DFT results

Calculations on TaCuSi (Imma) with r2SCAN yield a smallest copper–copper separation d_min of 2.39 Å, a distance between the nearest copper and silicon atoms of 2.41 Å and a distance between the nearest tantalum and silicon atoms of 2.80 Å.